Relaxed structures from a DFT study of the step N2H4 → NHNH2* + H* (N2H4 dissociates at a bond to H) on bare Mo(110)

They can include metastable forms, forms that only their symmetry keeps from distorting, and reference structures, such as a clean host or a free molecule. Many lattices were held, and may come from another functional. Learned potentials proposed many of the starting structures, and made any amorphous part.

A slab (4 H, 64 Mo and 2 N atoms), relaxed in r2SCAN+rVV10 with the first 32 atoms held:
70
Lattice="10.8912 0 0 -3.6304 10.2683 0 0 0 19" pbc="T T F"
Mo 0.908 1.284 4.75
Mo 3.63 1.284 4.75
Mo 6.353 1.284 4.75
Mo 9.076 1.284 4.75
Mo 0 3.851 4.75
Mo 2.723 3.851 4.75
Mo 5.446 3.851 4.75
Mo 8.168 3.851 4.75
Mo -0.908 6.418 4.75
Mo 1.815 6.418 4.75
Mo 4.538 6.418 4.75
Mo 7.261 6.418 4.75
Mo -1.815 8.985 4.75
Mo 0.908 8.985 4.75
Mo 3.63 8.985 4.75
Mo 6.353 8.985 4.75
Mo 0 0 6.973
Mo 2.723 0 6.973
Mo 5.446 0 6.973
Mo 8.168 0 6.973
Mo -0.908 2.567 6.973
Mo 1.815 2.567 6.973
Mo 4.538 2.567 6.973
Mo 7.261 2.567 6.973
Mo -1.815 5.134 6.973
Mo 0.908 5.134 6.973
Mo 3.63 5.134 6.973
Mo 6.353 5.134 6.973
Mo -2.723 7.701 6.973
Mo 0 7.701 6.973
Mo 2.723 7.701 6.973
Mo 5.446 7.701 6.973
Mo 0.91 1.275 9.197
Mo 3.643 1.277 9.232
Mo 6.346 1.293 9.209
Mo 9.078 1.279 9.19
Mo 8.171 3.85 9.204
Mo -0.004 3.854 9.191
Mo 2.734 3.855 9.206
Mo 5.444 3.868 9.191
Mo -0.908 6.42 9.201
Mo 1.817 6.423 9.196
Mo 4.539 6.427 9.197
Mo 7.26 6.414 9.207
Mo -1.834 8.97 9.176
Mo 0.897 8.991 9.214
Mo 3.626 8.983 9.189
Mo 6.354 8.981 9.199
Mo 0.027 0.013 11.317
Mo 8.163 0.012 11.317
Mo -0.889 2.569 11.334
Mo 1.758 2.63 11.326
Mo 7.294 2.588 11.302
Mo 3.624 5.116 11.347
Mo 6.345 5.115 11.325
Mo 9.068 5.149 11.329
Mo 0.879 5.158 11.324
Mo 0.002 7.703 11.313
Mo 2.706 7.704 11.328
Mo 5.434 7.699 11.312
Mo 8.16 7.69 11.322
Mo 2.675 0.008 11.389
Mo 4.522 2.533 11.427
Mo 1.904 10.265 11.392
H 3.208 3.47 12.487
N 4.721 1.059 13.064
N 3.452 0.484 13.473
H 5.303 1.254 13.877
H 2.885 1.167 13.977
H -0.021 9.933 14.061

A slab (4 H, 64 Mo and 2 N atoms), relaxed in rev-vdW-DF2 with the first 32 atoms held:
70
Lattice="10.8912 0 0 -3.6304 10.2683 0 0 0 19" pbc="T T F"
Mo 0.908 1.284 4.75
Mo 3.63 1.284 4.75
Mo 6.353 1.284 4.75
Mo 9.076 1.284 4.75
Mo 0 3.851 4.75
Mo 2.723 3.851 4.75
Mo 5.446 3.851 4.75
Mo 8.168 3.851 4.75
Mo -0.908 6.418 4.75
Mo 1.815 6.418 4.75
Mo 4.538 6.418 4.75
Mo 7.261 6.418 4.75
Mo -1.815 8.985 4.75
Mo 0.908 8.985 4.75
Mo 3.63 8.985 4.75
Mo 6.353 8.985 4.75
Mo 0 0 6.973
Mo 2.723 0 6.973
Mo 5.446 0 6.973
Mo 8.168 0 6.973
Mo -0.908 2.567 6.973
Mo 1.815 2.567 6.973
Mo 4.538 2.567 6.973
Mo 7.261 2.567 6.973
Mo -1.815 5.134 6.973
Mo 0.908 5.134 6.973
Mo 3.63 5.134 6.973
Mo 6.353 5.134 6.973
Mo -2.723 7.701 6.973
Mo 0 7.701 6.973
Mo 2.723 7.701 6.973
Mo 5.446 7.701 6.973
Mo 0.91 1.274 9.191
Mo 3.644 1.278 9.225
Mo 6.345 1.293 9.204
Mo 9.078 1.28 9.185
Mo 8.172 3.85 9.198
Mo -0.005 3.853 9.185
Mo 2.736 3.855 9.2
Mo 5.443 3.866 9.186
Mo -0.908 6.42 9.196
Mo 1.818 6.422 9.191
Mo 4.539 6.427 9.191
Mo 7.26 6.414 9.202
Mo -1.833 8.971 9.171
Mo 0.898 8.991 9.209
Mo 3.625 8.983 9.185
Mo 6.354 8.981 9.195
Mo 0.024 0.012 11.312
Mo 8.166 0.012 11.312
Mo -0.89 2.57 11.327
Mo 1.759 2.628 11.319
Mo 7.291 2.589 11.296
Mo 3.624 5.118 11.34
Mo 6.344 5.117 11.318
Mo 9.068 5.147 11.323
Mo 0.88 5.157 11.316
Mo -0.002 7.704 11.306
Mo 2.708 7.705 11.322
Mo 5.434 7.7 11.306
Mo 8.16 7.689 11.317
Mo 2.678 0.011 11.376
Mo 4.521 2.527 11.421
Mo 1.905 10.261 11.384
H 3.212 3.469 12.491
N 4.728 1.06 13.058
N 3.452 0.48 13.464
H 5.315 1.256 13.88
H 2.876 1.17 13.971
H -0.023 9.92 14.058

A slab (4 H, 64 Mo and 2 N atoms), relaxed in PBEsol with the first 32 atoms held:
70
Lattice="10.8912 0 0 -3.6304 10.2683 0 0 0 19" pbc="T T F"
Mo 0.908 1.284 4.75
Mo 3.63 1.284 4.75
Mo 6.353 1.284 4.75
Mo 9.076 1.284 4.75
Mo 0 3.851 4.75
Mo 2.723 3.851 4.75
Mo 5.446 3.851 4.75
Mo 8.168 3.851 4.75
Mo -0.908 6.418 4.75
Mo 1.815 6.418 4.75
Mo 4.538 6.418 4.75
Mo 7.261 6.418 4.75
Mo -1.815 8.985 4.75
Mo 0.908 8.985 4.75
Mo 3.63 8.985 4.75
Mo 6.353 8.985 4.75
Mo 0 0 6.973
Mo 2.723 0 6.973
Mo 5.446 0 6.973
Mo 8.168 0 6.973
Mo -0.908 2.567 6.973
Mo 1.815 2.567 6.973
Mo 4.538 2.567 6.973
Mo 7.261 2.567 6.973
Mo -1.815 5.134 6.973
Mo 0.908 5.134 6.973
Mo 3.63 5.134 6.973
Mo 6.353 5.134 6.973
Mo -2.723 7.701 6.973
Mo 0 7.701 6.973
Mo 2.723 7.701 6.973
Mo 5.446 7.701 6.973
Mo -1.835 8.969 9.146
Mo 0.91 1.273 9.168
Mo 3.643 1.278 9.199
Mo 6.345 1.295 9.18
Mo 9.078 1.281 9.162
Mo -0.004 3.854 9.162
Mo 2.735 3.855 9.175
Mo 5.445 3.868 9.162
Mo 8.172 3.85 9.175
Mo -0.908 6.42 9.173
Mo 1.817 6.423 9.168
Mo 4.539 6.427 9.168
Mo 7.26 6.414 9.179
Mo 0.897 8.99 9.185
Mo 3.625 8.984 9.162
Mo 6.353 8.981 9.172
Mo 7.292 2.589 11.244
Mo 0.024 0.012 11.258
Mo 2.679 0.011 11.322
Mo 5.532 -0.001 11.33
Mo 8.163 0.012 11.258
Mo -0.89 2.571 11.272
Mo 1.759 2.628 11.267
Mo -1.821 5.147 11.268
Mo 3.622 5.117 11.283
Mo 6.345 5.117 11.264
Mo 0.882 5.155 11.264
Mo -0.001 7.699 11.254
Mo 2.707 7.708 11.267
Mo 5.433 7.701 11.252
Mo 8.161 7.689 11.263
Mo 4.518 2.524 11.365
H 3.208 3.472 12.409
N 4.714 1.059 12.984
N 3.453 0.481 13.383
H 5.306 1.258 13.802
H 2.863 1.167 13.878
H -0.026 9.916 13.971
